DFT results

Compound  System  Theory  Remark  Magnitude of the difference between its faces' vacuum levels [eV]
substrate-free HfO2 film 8 cation layers thick, cut parallel to the (110) plane of the monoclinic P21/c crystal  HF coverage of 3 per 38 Å² on each side  r²SCAN on r²SCAN+rVV10 geometries  not checked against measurements; sensitive to the arrangement of H  0.00
substrate-free Hf0.5Zr0.5O2 film 6 cation layers thick, cut parallel to the (001) plane of the tetragonal P42/nmc crystal  Miller indices referred to a 3.6 × 3.6 × 5.2 Å cell, alternating Hf and Zr planes, 1 HCl adsorbed per 26 Å² cell on each surface  HSE06 on r²SCAN+rVV10 geometries  not checked against measurements; the film left that phase as it relaxed, and what it became depends on the search; sensitive to the arrangement of H  0.00
substrate-free ZrO2 film 8 cation layers thick, cut parallel to the (100) plane of the tetragonal P42/nmc crystal  indexed with a = 3.6 Å, b = 3.6 Å, c = 5.2 Å, 3 × (O → NH) per 37 Å² on each surface  LDA on r²SCAN+rVV10 geometries  not checked against measurements; it may have no barrier to the lower form; sensitive to the arrangement of H; only metastable  0.09